crystal	case	functional	remark	offset of the solid's Fermi-referenced Ta 4f binding energy from the vacuum-referenced Ta 4f ionization energy of gaseous TaF5 [eV]	relative Ta 4f binding energy (mean line inside the electrode set to zero) [eV]
a-Al2O3 between two TaN(001) contacts	Ta atom (bonded to 6 N at 2.24 to 2.30 Å and 1 Ta at 2.79 Å; 2.2 Å into the electrode from the electrode's outer plane) in a stack	LAK ΔSCF on r2SCAN geometries	atoms' shifts narrowly missed their lab check; one small model of the interface; the stack has a lower, rebuilt form	-12.04	-0.35